DFT results

Within r2SCAN meta-GGA, the (20-21) surface of ScGa3 in P63/mmc is found to have a surface energy of 0.9 J m⁻².
Within r2SCAN meta-GGA, the (121) surface plane of Ba6Ti3Te2O18 in #44 (remark: perhaps lowered by a distortion) is found to have a surface energy of 0.9 J m⁻².
Within r2SCAN meta-GGA, potassium dimolybdate (K2Mo2O7) in #12 is found to have a formation enthalpy of -2.2 eV per atom.
Within r2SCAN meta-GGA, calcium strontium orthosilicate (SrCaSiO4) in #14 is found to have a net spin moment of 0.0 Bohr magnetons per atom.
Within r2SCAN meta-GGA, Ba2YPd3 in P-4m2 is found to have a specific surface energy of the easiest face in its most favourable termination of 0.22 J m⁻² and an electron work function for the energetically most favorable surface orientation and termination of 2.01 eV.
Within r2SCAN+rVV10, PbSbTeSeI in #166 is found to have a net spin moment of 0.0 Bohr magnetons per atom.
Within r2SCAN meta-GGA, the (103) surface plane of CdNi2O4 in #141 (remark: may be polar) is found to have a surface energy of 1.1 J m⁻².
The (0001) surface of Na2Hg3In in P-6m2 was studied in RPBE (remark: relaxed again to a c axis 9% longer than its try's), where its RPBE adsorption energy of O equals 0.57 eV, its RPBE adsorption energy of CO equals -0.18 eV and its O adsorption energy minus CO adsorption energy (RPBE) equals 0.75 eV.
Within HSE06 hybrid DFT, La4Mg3W3O18 in #147 is found to have a net spin moment of 0.0 Bohr magnetons per atom.
Within r2SCAN meta-GGA, Mg32TeSe25S6 in #187 is found to have an E_compound − E_competing phases of 40 meV atom⁻¹.
The (10-12) surface of Ho2ScHfRe4Os4 in P3m1 was studied in r2SCAN meta-GGA, where its surface energy equals 2.5 J m⁻².
K2BiS2 in P-1 was studied in DD-r2SCANH with spin-orbit coupling, where its theoretical band-gap energy equals 2.7 eV.